PBEsol on r2SCAN geometries run on NiAl in Pm-3m, Au on Al's site (remark: not checked against measurements) finished: dissolution energy of Au with elemental bulk Au and Al as reference states = 1.28 eV
r²SCAN run on hexagonal tantalum mononitride (TaN) in P6̄m2, point defect W_Ta (remark: not checked against measurements) finished: dissolution energy of W with elemental bulk W and Ta as reference states = 1.78 eV
DD-PBE0 on r2SCAN geometries run on excess Pb atom dissolved in fluorosilicate glass (SiOF) at 7% F, charge +2, Fermi level at mid-gap, mean over cells' lowest sites (remark: not checked against measurements; the glass is a bond-switching model) finished: solution energy relative to a free Pb atom = -1.27 eV
RPBE on rescaled r2SCAN geometries run on cubic rhodium aluminide (RhAl) in Pm3̄m, oxygen trapped by the rhodium vacancy, O next to 4 Al and 1 Rh, including the vacancy's formation, O taken from O2 gas, removed Rh referred to the pure element (remark: not checked against measurements) finished: solution energy E_sol excluding zero-point energy = 0.17 eV, energy of solution corrected for zero-point vibrations using r2SCAN frequencies = 0.19 eV
PBEsol on r2SCAN geometries run on extra Ru atom in porous organosilicate glass (SiCOH) with two methyl groups to three Si, charge +1, Fermi level at mid-gap, mean over cells' lowest sites (remark: not checked against measurements; the glass is a bond-switching model) finished: E_sol (ref. bulk Ru) = 6.13 eV, solution energy relative to a free Ru atom = -1.64 eV
optB86b-vdW on r2SCAN geometries run on hexagonal Ti₂AlC in P6₃/mmc, point defect Ru_Al (remark: not checked against measurements) finished: dissolution energy of Ru with elemental bulk Ru and Al as reference states = 1.39 eV
r2SCAN+rVV10 run on Si₄O₅N₂ (amorphous), one Cl2 molecule, at one cell's lowest site, centred 3.03 Å from the nearest atom of the undisturbed glass, closest contact Cl to O 2.96 Å (remark: not checked against measurements; a learned potential made the glass; for the intact gas, which may also react with the glass) finished: incorporation energy E_inc (free-gas reference, negative means bound) = -0.51 eV, zero-point energy (ZPE) contribution to the energy of solution = 0.03 eV
HSE06 on r2SCAN geometries run on single Cu impurity atom in low-density glassy SiO₂, charge +2, Fermi level at mid-gap, mean over cells' lowest sites (remark: not checked against measurements; the glass is a bond-switching model) finished: solution energy relative to a free Cu atom = 1.31 eV
optB86b-vdW on r2SCAN geometries run on cubic cobalt disilicide (CoSi₂) in Fm3̄m, point defect Al_Si (remark: not checked against measurements) finished: dissolution energy of Al with elemental bulk Al and Si as reference states = 0.10 eV
r2SCAN on r2SCAN+rVV10 geometries run on densified amorphous SiO2, one Cl2 molecule, at one cell's lowest site, centred 2.75 Å from the nearest atom of the undisturbed glass, closest contact Cl to O 2.80 Å (remark: not checked against measurements; the glass is a bond-switching model; for the intact gas, which may also react with the glass) finished: incorporation energy E_inc (free-gas reference, negative means bound) = 0.40 eV
PBEsol on r2SCAN geometries run on interstitially incorporated Mg in amorphous Ru₃₇Ta₃₇N₂₆, relaxed from the largest voids, mean over sites (remark: not checked against measurements; a learned potential made the glass) finished: E_sol (ref. bulk Mg) = 0.45 eV
r²SCAN run on WN in Pm-3m, Co on N's site, rich limits set by the pure elements or spontaneous vacancies, ignoring other compounds (remark: not checked against measurements) finished: solution energy of Co under W-rich conditions, relative to bulk Co = 1.70 eV, solution energy of Co under N-rich conditions, relative to bulk Co = 2.66 eV
r2SCAN+rVV10 on rescaled r2SCAN geometries run on orthorhombic iridium monosilicide (IrSi) in Pnma, point defect Cᵢ, most stable site, C next to 3 Ir and 2 Si, C taken from diamond (remark: not checked against measurements) finished: solution energy E_sol excluding zero-point energy = 2.57 eV
r2SCAN on r2SCAN+rVV10 geometries run on hydrogenated amorphous silicon carbonitride (SiCN:H) with 21% H (modelled as Si46N32C26H28), one H2 molecule, at one cell's lowest site, centred 2.15 Å from the nearest atom of the undisturbed glass, closest contact H to H 2.15 Å (remark: not checked against measurements; the glass is a bond-switching model; for the intact gas, which may also react with the glass) finished: incorporation energy E_inc (free-gas reference, negative means bound) = -0.02 eV
optB86b-vdW on r2SCAN geometries run on orthorhombic nickel monosilicide (NiSi) in Pnma, point defect Zn_Ni (remark: not checked against measurements) finished: dissolution energy of Zn with elemental bulk Zn and Ni as reference states = 2.22 eV
RPBE on rescaled r2SCAN geometries run on V in Im-3m, interstitial O, most stable site, O next to 6 V, O taken from O2 gas (remark: the same calculation in r2SCAN missed its lab check on heats of solution; run without spin, though r2SCAN would give the crystal moments) finished: solution energy E_sol excluding zero-point energy = -3.83 eV, energy of solution corrected for zero-point vibrations using r2SCAN frequencies = -3.79 eV
DD-PBE0 on r2SCAN geometries run on extra Li atom in borophosphosilicate glass at a 3:2:14 ratio of B to P to Si, charge +1, Fermi level at mid-gap, mean over cells' lowest sites (remark: not checked against measurements; the glass is a bond-switching model) finished: solution energy relative to a free Li atom = -4.71 eV
DD-PBE0 on r2SCAN geometries run on excess Ga atom dissolved in fluorosilicate glass (SiOF) at 7% F, charge +2, Fermi level at mid-gap, mean over cells' lowest sites (remark: not checked against measurements; the glass is a bond-switching model) finished: solution energy relative to a free Ga atom = 0.53 eV
RPBE on r2SCAN geometries run on orthorhombic titanium disilicide (TiSi₂) in Fddd, point defect Al_Ti, rich limits set by the pure elements or spontaneous vacancies, ignoring other compounds (remark: not checked against measurements) finished: solution energy of Al under Ti-rich conditions, relative to bulk Al = 2.93 eV, solution energy of Al under Si-rich conditions, relative to bulk Al = 1.38 eV
RPBE on rescaled r2SCAN geometries run on cubic cobalt monosilicide (CoSi) in P2₁3, point defect Fᵢ, most stable site, F next to 2 Si and 2 Co, F taken from F2 gas (remark: not checked against measurements) finished: solution energy E_sol excluding zero-point energy = 2.95 eV, energy of solution corrected for zero-point vibrations using r2SCAN frequencies = 2.99 eV
r2SCAN+rVV10 on r2SCAN geometries run on added indium atom in amorphous silicon oxycarbide with 9% C and no H, charge +1, Fermi level at mid-gap, mean over cells' lowest sites (remark: not checked against measurements; the glass is a bond-switching model) finished: E_sol (ref. bulk In) = 0.34 eV, solution energy relative to a free In atom = -2.30 eV
HSE06 on r2SCAN geometries run on interstitially incorporated Al in amorphous LaAlO₃, charge +1, Fermi level at mid-gap, mean over cells' lowest sites (remark: not checked against measurements; a learned potential made the glass) finished: solution energy relative to a free Al atom = -3.82 eV
r2SCAN+rVV10 on rescaled r2SCAN geometries run on cubic copper (Cu) in Fm3̄m, N at a vacancy trap site, N next to 5 Cu, including the vacancy's formation, N taken from N2 gas (remark: not checked against measurements) finished: solution energy E_sol excluding zero-point energy = 2.76 eV, energy of solution corrected for zero-point vibrations using r2SCAN frequencies = 2.77 eV
r²SCAN run on interstitially incorporated Sn in amorphous TiN, relaxed from the largest voids, mean over sites (remark: not checked against measurements; a learned potential made the glass; the glass settled further at some sites) finished: E_sol (ref. bulk Sn) = 1.41 eV
PBEsol on rescaled r2SCAN geometries run on cubic titanium mononitride (TiN) in Fm3̄m, point defect Arᵢ, most stable site, Ar taken from Ar gas (remark: not checked against measurements; the small cell strains the interstitial, raising its energy) finished: solution energy E_sol excluding zero-point energy = 14.17 eV, energy of solution corrected for zero-point vibrations using r2SCAN frequencies = 14.22 eV
PBEsol on rescaled r2SCAN geometries run on tetragonal copper dialuminide (CuAl₂) in I4/mcm, point defect Arᵢ, most stable site, Ar next to 8 Al and 4 Cu, host Al displaced off the lattice sites, Ar taken from Ar gas (remark: not checked against measurements; the small cell strains the interstitial, raising its energy) finished: solution energy E_sol excluding zero-point energy = 5.92 eV, energy of solution corrected for zero-point vibrations using r2SCAN frequencies = 5.95 eV
optB86b-vdW on r2SCAN geometries run on hexagonal TiB₂ in P6/mmm, Cu-on-B substitution, Δμi ≤ 0 and vacancy E_f ≥ 0 as the only bounds on the rich limits, no limits from other compounds (remark: not checked against measurements; may not be converged with the cell's size) finished: solution energy of Cu under Ti-rich conditions, relative to bulk Cu = 1.97 eV, solution energy of Cu under B-rich conditions, relative to bulk Cu = 3.61 eV
optB86b-vdW on r2SCAN geometries run on tetragonal tungsten disilicide (WSi₂) in I4/mmm, point defect Au_Si (remark: not checked against measurements; may not be converged with the cell's size) finished: dissolution energy of Au with elemental bulk Au and Si as reference states = 2.38 eV
r2SCAN on r2SCAN+rVV10 geometries run on amorphous Sc2O3, one H2O molecule, at one cell's lowest site, centred 2.3 Å from the nearest atom of the undisturbed glass, closest contact H to O 1.46 Å (remark: not checked against measurements; a learned potential made the glass; for the intact gas, which may also react with the glass) finished: incorporation energy E_inc (free-gas reference, negative means bound) = -0.48 eV
r2SCAN+rVV10 on r2SCAN geometries run on interstitially incorporated Ru in amorphous GeSe₂, charge 0, mean over cells' lowest sites (remark: not checked against measurements; a learned potential made the glass; the guest binds to a flaw of the glass in some cells) finished: E_sol (ref. bulk Ru) = -0.31 eV, solution energy relative to a free Ru atom = -6.98 eV
r²SCAN run on cubic rhodium metal (Rh) in Fm3̄m, point defect Brᵢ, most stable site, Br next to 6 Rh, Br taken from Br2 gas (remark: not checked against measurements; the small cell strains the interstitial, raising its energy) finished: solution energy E_sol excluding zero-point energy = 7.04 eV, heat of solution with zero-point correction = 7.08 eV
r²SCAN run on cubic IrAl in Pm3̄m, point defect Nᵢ, most stable site with zero-point energy, N next to 4 Al and 2 Ir, N taken from N2 gas (remark: not checked against measurements; the real crystal is probably full of vacancies, unlike this ideal one) finished: heat of solution with zero-point correction = 3.38 eV